chlorine substituting for oxygen in amorphous indium gallium zinc oxide (In:Ga:Zn = 2:1:1), EF = EC, μ = ½E(Cl₂) and ½E(O₂), site with original d(O–Ga) = 1.84 Å, d(O–Zn) = 1.86 Å, d(O–In) = 2.14 Å
functional: r²SCAN
remark: a learned potential made the glass; not checked against measurements; one site in one model; includes a lasting rearrangement of the glass
formation energy (charge +1): 0.84 eV